Simulation summary

| crystal | symmetry | case | functional | remark | result | observed |
|---|---|---|---|---|---|---|
| AgCu4(001) | C2/m, #12 | 8.2 Å film | GGA-PBEsol | - | γ_surf 1.9 J/m^2 | - |
| chalcopyrite cadmium tin diarsenide | I-42d, #122 | Mn_Cd center, 1 in 8 | HSEsol | - | calculated highest occupied to lowest unoccupied eigenvalue gap 0.111 eV; total spin moment ms of the cell 5 μB; max. atomic spin moment ms 4.472 μB | - |
| SeSnTe(100) | C2/m, #12 | 11.6 Å film | GGA-PBEsol | - | DOS within ~0.2 eV of EF 0.293 states/eV per atom | - |
| AuAl2 | - | (311) film, about 13 Å thick | HISS+SOC | - | calculated band gap Eg 0.0 eV | - |
| FHNiO | R3m, #160 | Pd_Ni center, 1 in 7 | PBEsol+DMFT | - | largest paramagnetic-state d-shell local moment at long times 1.904 μB; largest instantaneous d-shell magnetic moment 1.929 μB | - |
| Bi3InSb2Te9 | Cm, #8 | 2D form, 2 layers | r2SCAN+D3(BJ) | - | CBM effective mass 0.52 m₀ | - |
| BiGe2Te3Y6 | C2/m, #12 | neutral Bi_Te center (site 1 of 2), 36-atom cell | optB88-vdW | - | DOS within ~0.4 eV of EF 0.210 states/eV per atom | - |
| Ga5Ti2(100) | P4/mbm, #127 | 13.6 Å film | PBEsol+D3(BJ)+SOC | - | calculated band gap Eg 0.0 eV | - |
| Mg5Ag4Cu | P4/mmm | neutral Ag vacancy (8-fold site), 40-atom cell, from the pure elements | r2SCAN+D4 | doubtful: it includes the strain energy of another functional's geometry | ΔEf 0.9 eV | - |
| stannite Cu2CdSiTe4 | I-42m | Pd substituting for Cd, 1 in 4 | r2SCAN meta-GGA | - | substitution energy E_sub 1.0 eV | - |
| F2MnS2Sr2 | P-4m2, #115 | - | DD-RSH-CAM | - | calculated largest Eg near the Fermi energy 4.693 eV; calculated highest occupied to lowest unoccupied eigenvalue gap 4.693 eV; max. atomic spin moment ms 4.449 μB | - |
| stannite Cu2ZnGeS4 | I-42m | Cl substituting for S, 5% Cl | r2SCAN meta-GGA | - | lattice constant a 5.306 Å; c 10.68 Å; average of the 4 shortest interatomic distances from the doping site 2.533 Å; relative change in volume per atom 1.433 % | - |
| Bi2MnO8Pd3 | P-1, #2 | Pb_Bi center, 1 in 4 | GGA-PBEsol | - | substitution energy E_sub 0.0 eV | - |
| barium bismuth oxide | R3, #146 | P_Bi center (site 2 of 2), 1 in 8 | DFT-LDA | doubtful: it includes the strain energy of another functional's geometry | substitution energy E_sub -3.4 eV | - |
| ordered In0.5Ga0.5As(100) | P-4m2, #115 | 6.2 Å film | r2SCAN+D3(BJ)-ATM | - | calculated lowest direct band-gap energy E_dir 0.991 eV | bulk In0.5Ga0.5As (alloy, F-43m): band gap = 0.75 eV |
| gallium(I) chloride | C2/m, #12 | 2D form, 4 layers | PET-OMAD-S+D3(BJ) (machine-learned potential) | - | cleavage energy Ecl 0.3 J/m^2 | - |